{"formula": "Ge3 Mn2 Rh3 V1", "sg": "Ima2", "xc": "DFT-PBE", "computed gap between filled and empty bands at the mesh's k-points, which can be wider than the band gap (0 if under 0.1 eV) [eV]": 0.00}
{"formula": "NaV6O15", "sg": "Cm", "xc": "DFT-r2SCAN", "computed gap between filled and empty bands at the mesh's k-points, which can be wider than the band gap (0 if under 0.1 eV) [eV]": 0.00}